{"formula": "vacuum-separated HfO2 (100) slab containing 8 cation planes and constructed from the tetragonal structure (space group P42/nmc)", "case": "indexed with a = 3.6 Å, b = 3.6 Å, c = 5.2 Å, O adatoms in a peroxo configuration, 1 per 37 Å² cell on each face", "xc": "r2SCAN+rVV10", "remark": "not checked against measurements", "ΔE_bulk of the parent phase relative to the m-phase (P21/c) [meV per cation]": 127.8}
{"formula": "slab model of the orthorhombic Pbcn ZrO2 (001) surface (free-standing, 6 cation layers)", "case": "clean slab, indexed to a 5.0 × 5.6 × 5.2 Å bulk cell", "xc": "HSE06 on r2SCAN+rVV10 geometries", "remark": "not checked against measurements", "ΔE_bulk of the parent phase relative to the m-phase (P21/c) [meV per cation]": 112.1}
{"formula": "Pca2_1 Hf0.5Zr0.5O2 (111) slab in vacuum (3 cation layers)", "case": "c-axis polarization, plane-by-plane Hf/Zr alternation, top and bottom each with 4 × (2 F in place of one O) per 45 Å² cell", "xc": "one-shot HSE06 on r2SCAN+rVV10 orbitals and geometries", "remark": "not checked against measurements", "ΔE_bulk of the parent phase relative to the m-phase (P21/c) [meV per cation]": 66.1}